Calculated properties

| formula | space group | case | functional | remark | result |
|---|---|---|---|---|---|
| Cu7Ni | Fm-3m, no. 225 | - | BEEF-vdW | doubtful: it includes the strain energy of another functional's geometry | formation energy 0.03 eV/atom |
| Cd3Mg3SSe5 | P3m1 | - | DFT-PBEsol | - | volume 26.6 Å³/atom |
| ZnYAlSeTe3 | P1 | - | DFT-HSE06 | - | theoretical band gap 1.98 eV |
| HfTi2PdNi3P4 | Pm, no. 6 | (001)-plane biaxial strain: -2% | DFT-PBEsol | - | density of states within about 0.4 eV of the Fermi level 0.362 states/eV per atom; energy relative to the unstrained cell 11.08 meV/atom; mean in-plane stress, positive in tension -6.614 GPa |
| Rh2CoBi | I4/mmm | spins 120° spiral | DFT-r2SCAN | - | net magnetic moment 0.00 μB/atom |
| Ir3Au5 | P4/mmm | - | DFT-r2SCAN | - | density of states within about 0.2 eV of the Fermi level 1.224 states/eV per atom |
| MoWAl6 | C2/m, no. 12 | - | DFT-PBEsol | - | density 6.137 g/cm³; mean distance to the nearest neighbour 2.693 Å; lattice constant a 9.036 Å; lattice constant b 3.956 Å; lattice constant c 7.311 Å; β of the conventional cell 113.9 ° |
| ZnGaF5 | Immm, no. 71 | -1.5% uniaxial deformation along [100] | DFT-r2SCAN | - | mean electron effective mass 0.45 m_e |